Computed values

According to PBE, zinc metasilicate (Ibam) (starting from the Ibam structure) has a shear modulus (Hill average) of 30.03 GPa, a Young's modulus (Hill average) of 83.37 GPa, a Poisson's ratio (Hill average) of 0.388, a longitudinal speed of sound in a polycrystal of 7.086 km/s and a transverse speed of sound in a polycrystal of 3.032 km/s.